Simulation summary

Within transition-state theory on optB88-vdW//r²SCAN+rVV10 (no better than guessing on published processes), the initial uptake of MoCl5 after the inhibitor 1-hexyne (100 Pa; a layer with a one-molecule gap in each cell wherever it stays) on bare molybdenum(110) versus amorphous SiO₂, OH coverage 4.1 nm⁻² (P_prec = 10 Pa) (remark: r2SCAN+rVV10 missed its lab check on sticking probabilities; first steps on ideal surfaces, not a film's selectivity; one patch of a glass that a learned potential made; the limits are for a further step that takes 1 s or no time; the slab has a lower form; this approach missed its lab check on selectivity; uptake on Mo(110) is rough; uptake on SiO2 may be too low) is found to have a minimum log10 ratio of the uptake rate on Mo(110) to that on SiO₂ at 250 °C of -2.3, a minimum log10 ratio of the uptake rate on Mo(110) to that on SiO₂ at 400 °C of -5.4, a minimum log10 ratio of the uptake rate on Mo(110) to that on SiO₂ at 550 °C of -7.1, an upper bound on log10 of the uptake-rate ratio, Mo(110) to SiO₂, at 250 °C of -0.4, an upper bound on log10 of the uptake-rate ratio, Mo(110) to SiO₂, at 400 °C of -0.8 and an upper bound on log10 of the uptake-rate ratio, Mo(110) to SiO₂, at 550 °C of -0.9.